First-principles data

r²SCAN run on alpha-quartz GeO2 (space group P3121, #152), (0001) surface finished: ionization potential (IP) = 8.71 eV